Computed values

monoclinic Ga2O3, lithium–fluorine complex (Li_Ga–F_O), charge +2, spin 3/2, on the Ga site with 4 O at a mean 1.84 Å and the O site with 4 Ga at a mean 2.01 Å, about Cs symmetry, nucleus: F with 1 Li at 1.79 Å and 1 Ga at 2.10 Å, part of the defect, 3.24 Å from the atom with the most spin by HSE06 hybrid DFT (remark: the ground state is unsure; in a test radical the isotropic part was over 25% off the all-electron value) → smallest-magnitude principal value of the ¹⁹F hyperfine tensor -0.60 MHz, ¹⁹F hyperfine A-tensor eigenvalue with the second-largest absolute value -6.34 MHz, largest-magnitude principal value of the ¹⁹F hyperfine tensor -6.56 MHz, core contribution to the ¹⁹F Fermi-contact hyperfine coupling -0.27 MHz
alpha-quartz GeO2 in P3121, F on O's site next to Si on Ge's site, charge 0, spin 1/2, about C1 symmetry, nucleus: F with 1 Si at 1.60 Å, part of the defect, 2.54 Å from the atom with the most spin by HSE06 hybrid DFT (remark: this charge is never the stable one; in a test radical the isotropic part was over 25% off the all-electron value) → smallest-magnitude principal value of the ¹⁹F hyperfine tensor 558 MHz, ¹⁹F hyperfine A-tensor eigenvalue with the second-largest absolute value 559 MHz, largest-magnitude principal value of the ¹⁹F hyperfine tensor 820 MHz, core contribution to the ¹⁹F Fermi-contact hyperfine coupling -48.7 MHz
HfZrO4 in Pc, fluorine–aluminum complex (F_O–Al_Zr), polar orthorhombic phase, Hf and Zr in alternate (001) planes, charge +1, spin 1/2, on the O site with 2 Hf and 1 Zr at a mean 2.11 Å, about C1 symmetry, nucleus: F with 2 Hf at 2.11 to 2.26 Å and 1 Al at 2.29 Å, part of the defect, 2.92 Å from the atom with the most spin by HSE06 hybrid DFT (remark: a lower, rearranged state exists; in a test radical the isotropic part was over 25% off the all-electron value) → smallest-magnitude principal value of the ¹⁹F hyperfine tensor -4.78 MHz, ¹⁹F hyperfine A-tensor eigenvalue with the second-largest absolute value -9.93 MHz, largest-magnitude principal value of the ¹⁹F hyperfine tensor -10.7 MHz, core contribution to the ¹⁹F Fermi-contact hyperfine coupling 0.45 MHz
anatase TiO2, fluorine–aluminum complex (F_O–Al_Ti), charge +1, spin 1/2, about C1 symmetry, nucleus: F with 1 Al at 1.90 Å and 2 Ti at 2.12 to 2.29 Å, part of the defect, 2.6 Å from the atom with the most spin by HSE06 hybrid DFT (remark: a lower, rearranged state exists; in a test radical the isotropic part was over 25% off the all-electron value) → smallest-magnitude principal value of the ¹⁹F hyperfine tensor 2.61 MHz, ¹⁹F hyperfine A-tensor eigenvalue with the second-largest absolute value 2.91 MHz, largest-magnitude principal value of the ¹⁹F hyperfine tensor 72.1 MHz, core contribution to the ¹⁹F Fermi-contact hyperfine coupling -14.0 MHz
monoclinic HfO2 in P21/c, F on O's site next to La on Hf's site, charge +1, spin 1/2, on the O site with 3 Hf at a mean 2.08 Å, about C1 symmetry, nucleus: F with 2 Hf at 2.08 to 2.23 Å and 1 La at 2.32 Å, part of the defect, 3.11 Å from the atom with the most spin by HSE06 hybrid DFT (remark: in a test radical the isotropic part was over 25% off the all-electron value) → smallest-magnitude principal value of the ¹⁹F hyperfine tensor -0.81 MHz, ¹⁹F hyperfine A-tensor eigenvalue with the second-largest absolute value -1.96 MHz, largest-magnitude principal value of the ¹⁹F hyperfine tensor 2.58 MHz, core contribution to the ¹⁹F Fermi-contact hyperfine coupling 0.02 MHz